DFT results

| compound | symmetry | system | theory | remark | result |
|---|---|---|---|---|---|
| Ag2ReTcO8 | I-4 | - | PBE | doubtful | hole mass (harmonic mean over directions) 3.361 m_e |
| intermetallic Y2ZnCu | #225 | - | LDA | doubtful: it includes the strain energy of another functional's geometry | energy of mixing from YZn and YCu in the Pm-3m structure 14.37 meV/atom |
| ruthenium manganese oxide RuMnO4 | #65 | - | MACE-MPA-0 (machine-learned potential) | - | bulk modulus 104 GPa |
| Ga4Al2N5P | #156 | neutral Ga vacancy (site 2 of 4), 36-atom simulation cell | PBE | - | mean outward shift of the defect site's first shell of neighbours 0.163 Å; largest shift of a host atom 0.351 Å |
| YAlSi | Cmcm | neutral Al-on-Y antisite, 36-atom cell, from the pure elements | LDA | doubtful: it includes the strain energy of another functional's geometry | formation energy 3.36 eV |
| potassium tantalum niobium oxide K3TaNb2O9 | #38 | - | revTPSS | doubtful: it includes the strain energy of another functional's geometry | formation energy -2.46 eV per atom |
| ordered Ba0.75Sr0.25Si2 | #155 | - | PBE | - | formation energy -0.37 eV per atom |
| ordered Cd0.4Zn0.6S | #8 | neutral S vacancy (site 2 of 5), 30-atom cell, chemical potentials of the pure elements | PBEsol | - | formation energy 3.22 eV |